DFT results

Q: What does r2SCAN shifted to the HSE06 gap give for KAlF4 (P21/m, monoclinic)?
A: The onset of direct absorption at 1 per μm is 9.81 eV, the theoretical onset above band gap is 0.39 eV, the onset of direct absorption at 10 per μm is 10.56 eV, the direct absorption at 589 nm is 0.00 per μm and the efficiency of an ideal solar cell 0.5 μm thick by direct absorption is 0.0 %.

Q: What does r2SCAN meta-GGA give for LaAgOS (P4bm, tetragonal)?
A: The nearest neighbours (La–O) is 2.36 Å and the nearest neighbours (Ag–S) is 2.51 Å.

Q: What does r2SCAN+rVV10 give for C13H16N4O5 (Cc, monoclinic)?
A: The hole mass (at 3° from a) is 6.9 m_e and the hole mass (along b) is 12 m_e.

Q: What does r2SCAN meta-GGA give for Hf6Pt7Al16 (Fm-3m, cubic)?
A: The interband ε2 (0.5 eV) is 43, the interband ε2 (0.75 eV) is 23, the interband ε2 (1 eV) is 24, the interband ε2 (1.25 eV) is 15, the interband ε2 (1.5 eV) is 17 and the interband ε2 (2 eV) is 16.

Q: What does HSE06 hybrid DFT give for CsHgNiF6 (Imma, orthorhombic)?
A: The theoretical band gap is 3.32 eV.

Q: What does r2SCAN+rVV10 shifted to the HSE06 gap give for TiGeSe6 (C2/m, monoclinic)?
A: The refractive index at 589 nm (along a) is 3.43, the refractive index at 589 nm (along b) is 4.75 and the refractive index at 589 nm (perpendicular to the ab plane) is 4.70.

Q: What does r2SCAN meta-GGA give for K3Zn2Cl2F5 (I4/mmm, tetragonal)?
A: The mean Bader charge (K) is 0.87 e, the mean Bader charge (Zn) is 1.45 e, the mean Bader charge (Cl) is -0.74 e and the mean Bader charge (F) is -0.81 e.

Task: estimate the r2SCAN meta-GGA result for Ag3Al5 (C2/m, monoclinic) (remark: metallic, and in good metals electrons carry most of the heat).
Answer: bulk over shear modulus 3.23, longitudinal sound speed 4.88 km/s, transverse sound speed 2.28 km/s, mean sound speed 2.57 km/s, Debye temperature 301 K and minimum lattice thermal conductivity 0.81 W/(m K)

Task: estimate the HSE06 hybrid DFT result for LaYGeCl2 (P3m1, trigonal).
Answer: theoretical least direct gap 0.96 eV and theoretical band gap with spin-orbit coupling 0.57 eV

Q: What does r2SCAN + spin-orbit coupling give for Li4WO5 (P-1)?
A: The valence spin splitting is 0.00 meV, the valence spin splitting coefficient α is 0.00 eV Å, the conduction spin splitting is 0.00 meV and the conduction spin splitting coefficient α is 0.00 eV Å.

Task: estimate the r2SCAN+rVV10 result for K6EuBr8 (Fm-3m).
Answer: other spins edge below the valence band top 3.95 eV and other spins edge above the conduction band bottom 0.06 eV

Q: What does r2SCAN meta-GGA give for ScPdGe (Pnma, orthorhombic)?
A: The resistivity times mean free path along worst axis is 27.9 ×10⁻¹⁶ Ω m².

Q: What does r2SCAN+U give for α-PbNi(SeO3)2?
A: The mean Bader charge (Pb) is 1.49 e, the mean Bader charge (Ni) is 1.41 e, the mean Bader charge (Se) is 2.03 e and the mean Bader charge (O) is -1.16 e.

Task: estimate the r2SCAN meta-GGA result for Ba2Ag12Al5 (R-3m, rhombohedral).
Answer: volume 19.9 Å³ per atom

Task: estimate the r2SCAN+rVV10 result for CsPaH2Br8 (P-1, triclinic).
Answer: field gradient Vzz (Cs) -1.49 ×10²¹ V/m², field gradient's asymmetry (Cs) 0.81, quadrupole coupling size (Cs) 0.123 MHz, highest NQR line (Cs) 0.025 MHz, field gradient Vzz (Pa) -3.68 ×10²¹ V/m² and field gradient's asymmetry (Pa) 0.94

Q: What does r2SCAN+rVV10 give for Sr2Bi3 (Pnna)?
A: The wavelength (dip in reflectance) is 450 nm and the reflectance (dip in reflectance) is 39 %.

Task: estimate the r2SCAN meta-GGA result for Sr2CaLaIr (P4/mmm, tetragonal).
Answer: resistivity times mean free path along worst axis 31.0 ×10⁻¹⁶ Ω m²

Q: What does r2SCAN+rVV10 give for SbP5O15 (P21/m, monoclinic)?
A: The energy above hull is 96 meV/atom, the cohesive energy is 5.02 eV/atom, the density is 3.17 g/cm³ and the formation energy with spin-orbit coupling is -2.007 eV/atom.

Task: estimate the r2SCAN+rVV10 result for RhTiTe4 (C2/m, monoclinic).
Answer: bulk modulus 31 GPa

Q: What does r2SCAN meta-GGA give for Hf2Zn3Ga (Fmmm, orthorhombic)?
A: The elastic constant (C11) is 201 GPa, the elastic constant (C12) is 81.0 GPa, the elastic constant (C13) is 84.2 GPa, the elastic constant (C22) is 244 GPa, the elastic constant (C23) is 61.6 GPa and the elastic constant (C33) is 235 GPa.

Q: What does HSE06 hybrid DFT give for SrGe2O5 (C2/c, monoclinic)?
A: The theoretical least direct gap is 4.40 eV and the theoretical band gap with spin-orbit coupling is 4.35 eV.

Task: estimate the r2SCAN meta-GGA result for RbLaMo2O8 (P4/nnc, tetragonal).
Answer: mean Bader basin volume (Rb) 26.6 Å³, mean Bader basin volume (La) 18.1 Å³, mean Bader basin volume (Mo) 10.8 Å³ and mean Bader basin volume (O) 16.3 Å³

Q: What does r2SCAN + spin-orbit coupling give for PdAs2 (C2/c, monoclinic)?
A: The r2SCAN gap with the coupling is 0.53 eV.

Task: estimate the r2SCAN meta-GGA result for Zr3FeIr2 (Cmmm, orthorhombic).
Answer: mean Bader charge (Zr) 1.56 e, mean Bader charge (Fe) -0.94 e and mean Bader charge (Ir) -1.88 e